Computed values

When Zn/Hf co-substituted wurtzite AlN with cation-site fractions of 16.7% Zn and 16.7% Hf ((0001) film, -3% epitaxial strain, one Al₃₂Zn₈Hf₈N₄₈ SQS supercell) is calculated with r²SCAN+rVV10 (remark: not checked against measurements), the static permittivity perpendicular to c (at fixed strain) is 9.27 and the static permittivity along c (at fixed strain) is 11.52.
We ran r²SCAN+rVV10//rev-vdW-DF2 on the elementary step *SiIN(CH₃)₂ → *SiN(CH₃)₂ + *I on the Si/Ti-terminated (131) facet of TiSi₂ (C54 structure, a < b < c) (remark: not checked against measurements; a bond is so stretched that an adsorbate may be little more than its pieces) and found that its reaction energy (each species adsorbed separately) is -0.31 eV.
When a Ga atom (neighbours O at 1.84, 1.86, 1.94 and 2.13 Å; nearest metal Zn at 2.52 Å; 2.67 Å from the defect) at an O vacancy holding one H (charge 0; as H on metal; the missing O was bonded to 3 Ga; nearest metals Ga at 1.5 Å, Ga at 2.0 Å, Ga at 2.7 Å, Zn at 2.8 Å and Zn at 3.4 Å) in amorphous oxide of Ga and Zn in the atomic ratio 2:1 is calculated with r2SCAN (remark: not checked against measurements; a learned potential made the glass; this method's Ga and In couplings were 30 to 70% too small in two measured radicals; the isotropic part lacks core polarization; this form is never the stable one in HSE06), the isotropic ⁶⁹Ga hyperfine coupling is 1054 MHz, the principal ⁶⁹Ga hyperfine value (smallest in size) is 1008 MHz, the principal ⁶⁹Ga hyperfine value (middle in size) is 1010 MHz and the principal ⁶⁹Ga hyperfine value (largest in size) is 1143 MHz.
When gaseous SnCl2(NCMe) (name: (acetonitrile)dichlorotin) is calculated with r²SCAN-D4//ωB97X-D3(BJ) (remark: not checked against measurements), the vertical ionization energy is 9.33 eV, the adiabatic ionization energy is 8.34 eV, the vertical electron affinity is 0.56 eV, the adiabatic electron affinity (the anion is in loosely held pieces) is 1.55 eV and the anion vertical detachment energy (the anion is in loosely held pieces) is 2.26 eV.
We ran ωB97M-V without VV10//ωB97X-D3(BJ) on gaseous Cu(dmap)2 (name: bis(1-dimethylamino-2-propoxo)copper) (remark: not checked against measurements) and found that its mean static electronic polarizability is 26.0 Å³.
We ran r²SCAN+rVV10//rev-vdW-DF2 on cleavage of chlorine from surface-bound SiCl₂, with SiCl and Cl both staying adsorbed, on Mo₃Si(110) terminated by silicon (remark: not checked against measurements) and found that its reaction energy (each species adsorbed separately) is -0.02 eV.
When Pt₂Al₃ intermetallic in P-3m1, #164 is calculated with r²SCAN + Boltzmann transport with electron-phonon scattering (remark: this method missed its lab check), the phonon-limited resistivity at 295 K (along a) is 5.03 μΩ cm, the phonon-limited resistivity at 295 K (along c) is 9.18 μΩ cm, the phonon-limited resistivity at 295 K (from the conductivity's mean over directions) is 5.93 μΩ cm and the electron mean free path at 295 K, as ρλ over the phonon-limited resistivity is 29.4 nm.
When the gas-phase reaction Rh(EtCp)(CO)2 → Rh(EtCp)(CO) + CO is calculated with PBE0-D3(BJ), the Rh-C distance to the leaving ligand in the reactant is 1.848 Å, the total Wiberg-Mayer bond order to the leaving ligand is 1.02, the relaxed force constant of the bond that breaks is 333 N/m, the Bader charge on the leaving ligand in the reactant is -0.15 e and the electronic dissociation energy to unrelaxed fragments is 254 kJ/mol.
We ran PBE0-D3(BJ)/SMD//B3LYP-D4 on the Ge-Si hydrolysis step in acidic wet etching of SiGe (modeled by the GeH₂(SiH₃)-SiH₃ cluster) with aqueous H₃O⁺ (direct mechanism with no adduct intermediate, 3 additional explicit waters, etchant concentration 1 mol/L) (remark: this method missed its lab check) and found that its Gibbs energy of the reactant complex relative to the separated reactants (25 °C) is 33.3 kJ/mol, its Gibbs energy of the transition state relative to the separated reactants (Ge-O forms, Ge-Si breaks and 2 H transfers, 25 °C) is 198.6 kJ/mol and its Gibbs energy of the product complex relative to the separated reactants (25 °C) is 48.0 kJ/mol.
We ran HSE06 ΔSCF on r²SCAN+rVV10 geometries on a C atom (bonded to 3 H and C) of intact adsorbed BuNH2 on dried amorphous SiO₂ surface with strained, exposed Si and a free OH density of 1.4 nm⁻² (surface coverage 0.69 nm⁻²) (remark: not checked against measurements; one small patch, and a learned potential made the glass; the surface is metastable, as it has a lower form) and found that its core-level C 1s binding-energy shift (relative to C bonded to 3 H and C in gaseous BuNH2) is -0.15 eV.
When an F atom (bonded to C; one of 5 alike) of intact adsorbed hexafluoroacetylacetone (enol) on ZrO₂(-111) (monoclinic, clean surface) (surface coverage 0.75 nm⁻²) is calculated with HSE06 ΔSCF on r²SCAN+rVV10 geometries (remark: its lab check passed, but had no case like this; at best metastable, as a reacted form is lower), the core-level F 1s binding energy (from the vacuum level of the adsorbate-free surface, calibrated to one measured line) is 693.15 eV.
We ran r²SCAN + one-dimensional multiphonon theory with HSE06 coupling on Hg on Al's site in wurtzite AlN in P63mc (net spin 1 μB at charge 0 and 0 μB at charge -1) (remark: from an extrapolated curve; other routes probably dominate; near or past the s-wave limit, so it only shows fast capture; such values missed their lab check badly, and real capture can be far faster) and found that its direct multiphonon capture cross-section at 300 K (hole capture at charge -1) is 8.9e-14 cm².
When tetragonal (P42/nmc) ZrO2 with Ge on 3.12% of the cation sites and Ti on 3.12% of the cation sites (stress-free, one quasi-random Zr30GeTiO64 cell) is calculated with r²SCAN+rVV10 (remark: not checked against measurements), the shortest edge of the pseudocubic cell is 5.071 Å, the middle edge of the pseudocubic cell is 5.072 Å and the longest edge of the pseudocubic cell is 5.205 Å.
When interstitial O at the coincidence interface of Al3Sc(111) with two sheets of graphene (one solute per 0.87 nm² of interface, 3:16 surface-cell match, rotation angle 30°, graphene under 1.8% and 1.8% in-plane strain) is calculated with r²SCAN+rVV10 (remark: the same calculation in r2SCAN missed its lab check; an idealized interface, with no sites tried inside the graphene), the Rice-Wang change in the work of separation per solute atom (negative if embrittling) (solute on the Al3Sc fracture surface) is -0.01 eV and the change in the work of separation per area (solute on the Al3Sc fracture surface) is 0.00 J/m².
We ran ωB97M-V//ωB97X-D3(BJ) on gaseous InMe2 (name: dimethylindium) and found that its change in the cation's energy on relaxing from the neutral's geometry is -1.08 eV and its change in the anion's energy on relaxing from the neutral's geometry is -0.37 eV.
When the gas-phase ligand exchange Cu(Me-amd) + AlCl3 → CuCl + Al(Me-amd)Cl2 (Me-amd: N,N'-dimethylacetamidinate) is calculated with PW6B95-D3(BJ)//ωB97X-D3(BJ) (remark: not checked against measurements), the transition-state enthalpy at 298 K (relative to the separated reactants, singlet path, step 2 of 2) is -236.9 kJ/mol.
When an In atom (bonded to 5 O; 3.55 Å from the defect) at an O vacancy holding two H (charge 0; as two H on metals; the missing O was bonded to 2 In and 2 Zn; nearest metals Zn at 1.9 Å, In at 2.2 Å, Zn at 2.5 Å, In at 2.5 Å and Zn at 3.0 Å) in amorphous InGaZnO_x (In/Ga/Zn molar ratio 3/1/1) is calculated with r2SCAN (remark: not checked against measurements; a learned potential made the glass; with the core hole its sign may differ), the initial-state In 1s binding-energy shift (relative to its element's mean in the defect-free film) is -0.07 eV and the initial-state In 1s binding-energy shift (relative to the same atom without the defect) is -0.04 eV.
When wurtzite GaN with Y on 33.3% of the cation sites (stress-free, one quasi-random Ga32Y16N48 cell, uniform polarization reversal through the layered hexagonal structure) is calculated with LDA (remark: the same calculation in r2SCAN+rVV10 missed its lab check; real films switch at far lower fields), the intrinsic coercive field from the path's steepest slope (forward) is 21.7 MV/cm and the intrinsic coercive field from the path's steepest slope (backward) is 22.2 MV/cm.
We ran rev-vdW-DF2 on H transfer from adsorbed cyclo[CCHCH₂CH₂CHCHCHCH] to the Si-terminated IrSi(011) surface (indexed with b < a < c) to form adsorbed cyclo[CCHCH₂CHCHCHCHCH] and found that its C-H distance in the transition state (breaking bond) is 1.48 Å, its magnitude of the transition state's imaginary frequency (rigid slab) is 708 cm-1, its net Bader charge on the adsorbate in the transition state is -1.07 e and its zero-point correction to the forward barrier is -0.20 eV.
When gaseous WSCl2⁺ (doublet, cation of: dichlorosulfidotungsten) is calculated with ωB97X-D3(BJ), the W-S distance is 2.050 Å, the W-Cl distance (center to ligand) is 2.180 Å, the Cl-W-Cl angle is 128 degrees and the Cl-W-S angle is 112 degrees.
We ran ωB97M-V//ωB97X-D3(BJ) on the TeOF₂⁺ + O + 2e⁻ channel in electron ionization of gaseous TeO₂F₂ (remark: not checked against measurements; unsure, as CCSD(T) disagrees) and found that its thermochemical threshold energy at 0 K is 12.72 eV.
We ran PBEsol on rescaled r²SCAN geometries on a free-standing 1.79 nm thick (100) film of NiSi2 in Fm-3m (13 atomic layers, both faces Si-terminated, 300 K, current along [011]) (remark: not checked against measurements) and found that its ballistic conductance per width is 14.8 G₀/nm, its ballistic conductance per cross-sectional area is 0.639 ×10¹⁵ S/m², its ratio to the bulk's ballistic conductance per area is 1.09 and its ratio to the bulk's conductivity (at the same constant relaxation time) is 1.11.
We ran PBE0-D3(BJ)/SMD//B3LYP-D4 on the aqueous reaction HCl + Sc(OH)2(OSc(OH)2(H2O))(H2O) → ScCl(OH)2(H2O) + Sc(OH)3(H2O) (undissociated molecules at 1 mol/L in pure water, no explicit solvent) (remark: checked against only a few measurements) and found that its Gibbs energy of reaction at 25 °C is -31.6 kJ/mol.
We ran r²SCAN-D4/SMD//B3LYP-D4 on the aqueous cleavage of the Si-Si bond of Si(OSiH3)2(SiH3)-SiH3 (a cluster model of silicon under its native oxide) by F⁻ (3 further explicit waters, etchant at 1 mol/L, associative path) (remark: this method missed its lab check) and found that its Gibbs energy of the reactant complex relative to the separated reactants (25 °C) is 24.6 kJ/mol, its Gibbs energy of the first intermediate relative to the separated reactants (adduct, 25 °C) is 27.3 kJ/mol, its Gibbs energy of the second transition state relative to the separated reactants (Si-Si breaks, 25 °C) is 52.3 kJ/mol, its Gibbs energy of the second intermediate relative to the separated reactants (with the bond broken and a new group on the center, 25 °C) is 46.7 kJ/mol, its Gibbs energy of the third transition state relative to the separated reactants (H transfer, 25 °C) is 51.2 kJ/mol and its Gibbs energy of the product complex relative to the separated reactants (25 °C) is -83.4 kJ/mol.